First-principles data

crystal & symmetry & method & result \\
\hline
RuPtGa2 & P4/mmm & DFT-PBEsol & C$_{13}$ 184.0 GPa; C$_{33}$ 269.1 GPa; C$_{44}$ 74.79 GPa; isotropically averaged Drude plasma energy 4.804 eV; Drude plasma frequency for light polarized in the basal plane 4.701 eV; ω$_{p}$ ∥ c 5.003 eV \\
tetragonal Zr$_{2}$MoCu & #123 & DFT-PBEsol & C$_{13}$ 97.62 GPa; C$_{33}$ 184.2 GPa; C$_{44}$ 39.12 GPa; Poisson's ratio (Hill) 0.357; speed of sound (longitudinal, polycrystalline) 4.932 km s⁻¹; polycrystalline transverse sound velocity 2.327 km s⁻¹ \\
tetragonal BaEu$_{3}$Zn$_{2}$ & #99 & DFT-PBEsol & C$_{13}$ 14.53 GPa; C$_{33}$ 27.55 GPa; C$_{44}$ 17.81 GPa; max. atomic spin moment m$_{s}$ 6.937 Bohr magnetons; Poisson's ratio (Hill) 0.214; speed of sound (longitudinal, polycrystalline) 2.579 km s⁻¹ \\
trigonal TiTaN$_{2}$ & #164 & DFT-PBEsol & C$_{13}$ 178.8 GPa; C$_{33}$ 713.6 GPa; C$_{44}$ 215.3 GPa; Poisson's ratio (Hill) 0.219; speed of sound (longitudinal, polycrystalline) 7.557 km s⁻¹; polycrystalline transverse sound velocity 4.531 km s⁻¹ \\
tetragonal Sr$_{2}$TeH$_{2}$ & #139 & DFT-PBEsol & C$_{13}$ 23.23 GPa; C$_{33}$ 53.90 GPa; C$_{44}$ 22.70 GPa; Poisson's ratio (Hill) 0.246; speed of sound (longitudinal, polycrystalline) 3.913 km s⁻¹; polycrystalline transverse sound velocity 2.272 km s⁻¹ \\
hexagonal BeZn$_{2}$STe$_{2}$ & #186 & PBEsol+D3(BJ) & C$_{13}$ 36.94 GPa; C$_{33}$ 141.4 GPa; C$_{44}$ 23.12 GPa; Poisson's ratio (Hill) 0.299; speed of sound (longitudinal, polycrystalline) 4.456 km s⁻¹; polycrystalline transverse sound velocity 2.385 km s⁻¹ \\
LiLaSTe & P3m1 & DFT-PBEsol & C$_{13}$ 24.21 GPa; C$_{33}$ 41.95 GPa; C$_{44}$ 9.21 GPa; Poisson's ratio (Hill) 0.329; speed of sound (longitudinal, polycrystalline) 3.537 km s⁻¹; polycrystalline transverse sound velocity 1.785 km s⁻¹ \\
La2PtSe & R-3m & rev-vdW-DF2 & C$_{13}$ 52.70 GPa; C$_{33}$ 115.0 GPa; C$_{44}$ 27.89 GPa; Poisson's ratio (Hill) 0.320; speed of sound (longitudinal, polycrystalline) 3.643 km s⁻¹; polycrystalline transverse sound velocity 1.874 km s⁻¹ \\
hexagonal TiAlGe & #189 & DFT-PBEsol & C$_{13}$ 81.84 GPa; C$_{33}$ 174.8 GPa; C$_{44}$ 36.37 GPa; max. atomic spin moment m$_{s}$ 0.131 Bohr magnetons; Poisson's ratio (Hill) 0.393; speed of sound (longitudinal, polycrystalline) 5.487 km s⁻¹ \\
tetragonal BaLaMg$_{2}$ & #123 & DFT-PBEsol & C$_{13}$ 21.84 GPa; C$_{33}$ 31.39 GPa; C$_{44}$ 28.08 GPa; Poisson's ratio (Hill) 0.259; speed of sound (longitudinal, polycrystalline) 3.385 km s⁻¹; polycrystalline transverse sound velocity 1.930 km s⁻¹ \\
tetragonal Ta$_{2}$VNi & #123 & DFT-HSE06 & C$_{13}$ 147.7 GPa; C$_{33}$ 315.1 GPa; C$_{44}$ 53.09 GPa; Poisson's ratio (Hill) 0.371; speed of sound (longitudinal, polycrystalline) 4.741 km s⁻¹; polycrystalline transverse sound velocity 2.148 km s⁻¹ \\
rhombohedral Sc$_{2}$CaSnO$_{6}$ & #146 & DFT-PBEsol & C$_{13}$ 100.0 GPa; C$_{33}$ 216.4 GPa; C$_{44}$ 71.07 GPa; Poisson's ratio (Hill) 0.305; speed of sound (longitudinal, polycrystalline) 7.369 km s⁻¹; polycrystalline transverse sound velocity 3.900 km s⁻¹ \\
trigonal CoPdAg$_{2}$In & #156 & DFT-PBEsol & C$_{13}$ 79.48 GPa; C$_{33}$ 179.1 GPa; C$_{44}$ 30.59 GPa; max. atomic spin moment m$_{s}$ 1.821 Bohr magnetons; Poisson's ratio (Hill) 0.421; speed of sound (longitudinal, polycrystalline) 3.837 km s⁻¹ \\
Sr2ZnO2Cl2 & I4/mmm & BLYP & C$_{13}$ 23.42 GPa; C$_{33}$ 40.93 GPa; C$_{44}$ 22.21 GPa; Poisson's ratio (Hill) 0.252; speed of sound (longitudinal, polycrystalline) 4.429 km s⁻¹; polycrystalline transverse sound velocity 2.550 km s⁻¹ \\
VRu2Si & P4/mmm & DFT-PBEsol & C$_{13}$ 213.2 GPa; C$_{33}$ 405.4 GPa; C$_{44}$ 138.2 GPa; Poisson's ratio (Hill) 0.297; speed of sound (longitudinal, polycrystalline) 7.024 km s⁻¹; polycrystalline transverse sound velocity 3.773 km s⁻¹ \\
CdAlBiTe & R3m & DFT-r2SCAN & C$_{13}$ 24.81 GPa; C$_{33}$ 82.52 GPa; C$_{44}$ 17.23 GPa; Poisson's ratio (Hill) 0.297; speed of sound (longitudinal, polycrystalline) 3.417 km s⁻¹; polycrystalline transverse sound velocity 1.837 km s⁻¹ \\